Calculations on Ba1 O7 Sn1 V2 in Pc with DFT-HSE06 yield a computed minimum direct energy gap of 3.33 eV. Calculations on B1 Cu1 S4 Sr1 in I-4 with DFT-r2SCAN yield a net magnetization of 0.00 Bohr magnetons per atom.